Calculated properties

When orthorhombic Cd2Fe (space group Cmcm) is calculated with HSE06 hybrid DFT, the volume is 18.6 Å³/atom. We ran r2SCAN meta-GGA on rhombohedral Be2CdS5Zn2 (space group R3m) (under biaxial strain of +1% in the (11-20) plane) and found that its volume is 18.7 Å³/atom. We ran MACE-MPA-0 (machine-learned potential) on orthorhombic S2Sn (space group Pnnm) and found that its volume is 26.8 Å³/atom. When tetragonal LiMg2NTe (space group P4/mmm) is calculated with r2SCAN meta-GGA, the volume is 15.9 Å³/atom. We ran r2SCAN meta-GGA on tetragonal KLiTe2Zn (space group I-4m2) and found that its volume is 28.7 Å³/atom. When rhombohedral ordered Si0.5Sn0.5 (space group R-3m) (under uniaxial strain of +0.5% in the [0001] direction) is calculated with OFR2, the volume is 26.8 Å³/atom. When cubic RhSSb (space group P2_13) is calculated with DFT (PBEsol), the volume is 18.1 Å³/atom. We ran HSE06 hybrid DFT on tetragonal AgO2Sr (space group P4/mmm) (under uniaxial strain of -0.8% in the [001] direction) and found that its volume is 14.8 Å³/atom.